Simulation summary

Compound	Space group	Method	Calculated direct band gap [eV]	Calculated band-gap energy (incl. SOC) [eV]	Calculated minimum vertical band gap in the presence of SOC [eV]
rhombohedral Ca₂AgTlBr₆	R3	HSE06 hybrid DFT	4.47	4.20	4.31
Tl2LaYSe4	P2/m	HSE06 hybrid DFT	2.00	1.76	1.96